DFT results

When PdCu$_2$Sn$_2$ (space group #187) is calculated with r2SCAN (remark: without LO-TO splitting), the highest optical phonon frequency at Γ is 222 cm^-1.

We ran HSE06 on Ti$_3$C$_2$V (space group #194) and found that its computed band gap E$_g$ is 0.00 eV.

We ran r2SCAN+rVV10 on ordered GeSe$_{0.5}$Te$_{0.5}$ (space group #160) and found that its wavenumber of the lowest-lying optical phonon at the Brillouin zone centre (negative if imaginary) is 52.48 cm^-1.

When Ba4SbTe2I (space group I4/mmm) is calculated with r2SCAN, the computed band gap E$_g$ is 0.93 eV.

We ran r2SCAN on MgCu5 (space group P-62m) and found that its volume is 12.5 Å^3/atom.

We ran AM05 on Ba$_2$SrZn$_3$O$_6$ (space group #5) and found that its volume is 16.1 Å^3/atom.

When As4O2S2TeSe (space group Cm) is calculated with r2SCAN+D3(BJ) (remark: without LO-TO splitting), the highest optical phonon frequency at Γ is 657 cm^-1.

When Sc5GaN6 (space group P2/m) is calculated with r2SCAN, the computed smallest valence-to-conduction band gap at the same k-point is 0.702 eV.